First-principles data

r²SCAN molecular dynamics gives the recoil ejection of CH3 from the surface of α-cristobalite SiO2(101) with 4.9 OCH3 per nm² (whole CH3 group kicked along the outward surface normal, 1 C–O bond to the surface, group's C atom 1.02 Å below the topmost atom, 1.63 nm² cell, 0 K) (remark: not checked against measurements) an outward kinetic energy left to the CH3 once it has escaped (estimated after a recoil of 6.186 eV) of 0.09 eV and an outward kinetic energy left to the CH3 once it has escaped (estimated after a recoil of 6.608 eV) of 0.78 eV.